DFT results

monoclinic AlNbO4 (space group C2/m), element: Li; hybrid DFT (HSE06); mean binding energy of Li in the voids: 0.90 eV; mean voltage on filling with Li: 0.90 V; swelling on filling with Li: 5.2 %; energy above rivals once filled with Li: 137 meV per atom; calculated band gap once filled with Li: 1.30 eV
yttrium orthovanadate (space group I41/amd), element: Li; hybrid DFT (HSE06); mean binding energy of Li in the voids: 1.64 eV; mean voltage on filling with Li: 1.64 V; swelling on filling with Li: 5.1 %; energy above rivals once filled with Li: 62 meV per atom; calculated band gap once filled with Li: 3.07 eV